DFT results

fcc Ir(100) with 7.6 O atoms per nm², deposited at random and annealed (mean of 2 samples, 118 Å² surface cell) was studied in LAK + Boltzmann transport (remark: the same calculation in r2SCAN missed its lab check), where its complement of the specularity parameter, 1 - p (0 for specular scattering) equals 0.705 and its resistivity increase due to surface scattering times film thickness, per surface, for thick films equals 5.29 μΩ cm nm.

C54 TiSi2(001) with one adsorbed O atom per cell (157 Å² surface cell, with a the shortest axis and c the longest) was studied in LAK + Boltzmann transport (remark: the same calculation in r2SCAN missed its lab check on pure metals; the bare face reconstructs in this cell), where its complement of the specularity parameter, 1 - p (0 for specular scattering) equals 0.573, its surface-scattering contribution to the resistivity–thickness product per surface, thick-film limit, averaged over current directions equals 9.37 μΩ cm nm, its resistivity increase due to surface scattering times film thickness, per surface, for thick films carrying current along [100] equals 9.25 μΩ cm nm, its resistivity increase due to surface scattering times film thickness, per surface, for thick films carrying current along [010] equals 9.51 μΩ cm nm, its diffuse scattering cross section per defect equals 48.0 Å² and its surface-defect resistivity increase times thickness, referred to the clean surface, per 1 nm⁻² of defects equals 7.85 μΩ cm nm.

Within PBEsol with spin–orbit coupling + Boltzmann transport, fluorite AuAl2(110) with 16.3 O atoms per nm², deposited at random and annealed (ensemble average over 2 supercells, each 153 Å² in surface area) (remark: the same calculation in r2SCAN missed its lab check on pure metals; the bare face reconstructs in this cell) is found to have a complement of the specularity parameter, 1 - p (0 for specular scattering) of 0.882, a surface-scattering contribution to the resistivity–thickness product per surface, thick-film limit, averaged over current directions of 17.60 μΩ cm nm, a resistivity increase due to surface scattering times film thickness, per surface, for thick films carrying current along [1-10] of 20.19 μΩ cm nm and a resistivity increase due to surface scattering times film thickness, per surface, for thick films carrying current along [001] of 14.99 μΩ cm nm.

Within LAK + Boltzmann transport, a single N adatom per surface supercell on the Al-terminated (100) face of CsCl-structured NiAl (slab cell with in-plane area A = 131 Å^2) (remark: the same calculation in r2SCAN missed its lab check on pure metals) is found to have a complement of the specularity parameter, 1 - p (0 for specular scattering) of 0.393, a resistivity increase due to surface scattering times film thickness, per surface, for thick films of 4.44 μΩ cm nm, a diffuse scattering cross section per defect of 48.8 Å² and a surface-defect resistivity increase times thickness, referred to the clean surface, per 1 nm⁻² of defects of 5.51 μΩ cm nm.

I4/mmm Pt2Si(112) with one adsorbed O atom per cell (slab cell with in-plane area A = 137 Å^2) was studied in PBEsol + Boltzmann transport (remark: the same calculation in r2SCAN missed its lab check on pure metals), where its complement of the specularity parameter, 1 - p (0 for specular scattering) equals 0.799, its surface-scattering contribution to the resistivity–thickness product per surface, thick-film limit, averaged over current directions equals 24.11 μΩ cm nm, its resistivity increase due to surface scattering times film thickness, per surface, for thick films carrying current along [11-1] equals 19.60 μΩ cm nm, its resistivity increase due to surface scattering times film thickness, per surface, for thick films carrying current along [1-10] equals 28.61 μΩ cm nm, its diffuse scattering cross section per defect equals 2.5 Å² and its surface-defect resistivity increase times thickness, referred to the clean surface, per 1 nm⁻² of defects equals 0.77 μΩ cm nm.

Within LAK + Boltzmann transport, CsCl-type RhAl(110) roughened by a half-monolayer strip of its own atoms between two straight steps (steps about 12.6 Å apart, 75 Å² surface cell) (remark: the same calculation in r2SCAN missed its lab check on pure metals) is found to have a complement of the specularity parameter, 1 - p (0 for specular scattering) of 0.330, a surface-scattering contribution to the resistivity–thickness product per surface, thick-film limit, averaged over current directions of 9.65 μΩ cm nm, a thick-film resistivity increase times thickness per surface for current along [001], parallel to the steps of 10.21 μΩ cm nm and a single-surface contribution to Δρ·d in a thick film with [1-10] current transverse to the steps of 9.05 μΩ cm nm.

D513 Cu2Al3(11-20) under a thin melt-quenched TiN layer (44×10¹⁴ atoms/cm² in the layer, 2-sample average, 142 Å² lateral cell) was studied in PBEsol + Boltzmann transport (remark: the same calculation in r2SCAN missed its lab check on pure metals; a learned potential made the layer; so thin a layer can crystallize, which makes the result depend on the cell; a wider cell would probably scatter more), where its complement of the specularity parameter, 1 - p (0 for specular scattering) equals 0.810, its surface-scattering contribution to the resistivity–thickness product per surface, thick-film limit, averaged over current directions equals 21.81 μΩ cm nm, its resistivity increase due to surface scattering times film thickness, per surface, for thick films carrying current along [0001] equals 26.29 μΩ cm nm and its resistivity increase due to surface scattering times film thickness, per surface, for thick films carrying current along [1-100] equals 17.30 μΩ cm nm.

Nb-terminated A15 Nb3Al(110) with a flat, clean surface (as-cut d12 = 0.92 Å, second layer (Al), 1x1 surface unit cell) was studied in LAK + Boltzmann transport (remark: the same calculation in r2SCAN missed its lab check on pure metals), where its complement of the specularity parameter, 1 - p (0 for specular scattering) equals 0.575, its surface-scattering contribution to the resistivity–thickness product per surface, thick-film limit, averaged over current directions equals 8.19 μΩ cm nm, its resistivity increase due to surface scattering times film thickness, per surface, for thick films carrying current along [001] equals 5.95 μΩ cm nm, its resistivity increase due to surface scattering times film thickness, per surface, for thick films carrying current along [1-10] equals 10.43 μΩ cm nm, its surface diffuseness 1 − p of the unrelaxed structure (0 = fully specular) equals 0.577 and its dρ/d(1/t) per surface in the thick-film limit for specularity parameter p = 0 equals 14.24 μΩ cm nm.

Within LAK + Boltzmann transport, bcc Mo(100) with one adsorbed Al atom per cell (159 Å² surface cell) (remark: the same calculation in r2SCAN missed its lab check; the bare face reconstructs in this cell) is found to have a complement of the specularity parameter, 1 - p (0 for specular scattering) of 0.750, a resistivity increase due to surface scattering times film thickness, per surface, for thick films of 10.09 μΩ cm nm, a diffuse scattering cross section per defect of 18.6 Å² and a surface-defect resistivity increase times thickness, referred to the clean surface, per 1 nm⁻² of defects of 2.51 μΩ cm nm.

Al-terminated C15 Al2Lu(100) with a flat, clean surface (primitive surface mesh) was studied in r2SCAN + Boltzmann transport (remark: this method missed its lab check on pure metals), where its complement of the specularity parameter, 1 - p (0 for specular scattering) equals 0.349, its surface-scattering contribution to the resistivity–thickness product per surface, thick-film limit, averaged over current directions equals 8.51 μΩ cm nm, its Δρ·d per surface (thick-film limit, current along the less resistive of two orthogonal surface axes) equals 7.84 μΩ cm nm, its product of film thickness and surface-induced resistivity increase per surface (thick film, current along the more resistive of two orthogonal in-plane directions) equals 9.20 μΩ cm nm, its surface diffuseness 1 − p of the unrelaxed structure (0 = fully specular) equals 0.362 and its dρ/d(1/t) per surface in the thick-film limit for specularity parameter p = 0 equals 24.40 μΩ cm nm.

Ti* on hcp Ru(11-20), one adsorbate per cell (slab cell with in-plane area A = 80 Å^2) was studied in LAK + Boltzmann transport (remark: the same calculation in r2SCAN missed its lab check), where its complement of the specularity parameter, 1 - p (0 for specular scattering) equals 0.731, its surface-scattering contribution to the resistivity–thickness product per surface, thick-film limit, averaged over current directions equals 5.61 μΩ cm nm, its resistivity increase due to surface scattering times film thickness, per surface, for thick films carrying current along [0001] equals 3.05 μΩ cm nm, its resistivity increase due to surface scattering times film thickness, per surface, for thick films carrying current along [1-100] equals 8.18 μΩ cm nm, its diffuse scattering cross section per defect equals 6.8 Å² and its surface-defect resistivity increase times thickness, referred to the clean surface, per 1 nm⁻² of defects equals 0.53 μΩ cm nm.

D022 Al3Ti(112) under a thin melt-quenched TiN layer (44×10¹⁴ atoms/cm² in the layer, 2-sample average, 110 Å² lateral cell) was studied in LAK + Boltzmann transport (remark: the same calculation in r2SCAN missed its lab check on pure metals; a learned potential made the layer; so thin a layer can crystallize, which makes the result depend on the cell), where its complement of the specularity parameter, 1 - p (0 for specular scattering) equals 0.885, its surface-scattering contribution to the resistivity–thickness product per surface, thick-film limit, averaged over current directions equals 22.35 μΩ cm nm, its resistivity increase due to surface scattering times film thickness, per surface, for thick films carrying current along [11-1] equals 26.49 μΩ cm nm and its resistivity increase due to surface scattering times film thickness, per surface, for thick films carrying current along [1-10] equals 18.21 μΩ cm nm.